DFT results

K$_2$SrI$_4$ in C2/m, No. 12
functional: r2SCAN meta-GGA
average K-site bond length (4 nearest neighbors): 3.524 angstrom